- porous OSG low-k dielectric (SiCOH) with Si:CH3 = 3:2 (represented by Si₂₇C₁₈O₄₅H₅₄), reaction Si-CH3 + H2O → Si-OH + CH4 of one molecule with one Si-CH3 bond, post-reaction structure, single representative site, starting from Si-C length 1.84 Å, attacked Si coordination 3 O + 1 C, leaving C coordination 3 H + 1 Si, angles at C of 111, 111 and 112 deg to the bond: r2SCAN+rVV10 (remark: the glass is a bond-switching model) r(Si_attacked–O_molecule) 1.63 Å
- methylated silica glass (SiCOH) with equal numbers of methyl groups and Si atoms (simulation cell Si₂₂C₂₂O₃₃H₆₆), reaction Si-CH3 + H2O → Si-OH + CH4 of one molecule with one Si-CH3 bond, at one 1.83 Å bond picked for a low product, with the attacked Si bonded to 3 O and 1 C, and the leaving C to 3 H and 1 Si at angles of 108°, 111° and 113° to the bond, in the product: r2SCAN+rVV10 (remark: the glass is a bond-switching model) r(Si_attacked–O_molecule) 1.62 Å
- hydrogenated amorphous silicon carbonitride (a-SiCN:H, 39 at.% H, Si₃₆N₂₂C₂₈H₅₄ cell), reaction Si-CH3 + H2O → Si-OH + CH4 of one molecule with one Si-CH3 bond, at one 1.85 Å bond picked for a low product, with the attacked Si bonded to 2 N and 2 C, and the leaving C to 3 H and 1 Si at angles of 108°, 110° and 114° to the bond, in the product: r2SCAN+rVV10 (remark: the glass is a bond-switching model) r(Si_attacked–O_molecule) 1.65 Å
- Si-rich a-SiN:H with 13 at.% H (Si₅₂N₅₆H₁₆ model), reaction Si-H + H2O → Si-OH + H2 of one molecule with one Si-H bond, at one 1.48 Å bond picked as typical, with the attacked Si bonded to 1 H, 2 N and 1 Si, and the leaving H to 1 Si, in the product: r2SCAN+rVV10 (remark: the glass is a bond-switching model) r(Si_attacked–O_molecule) 1.64 Å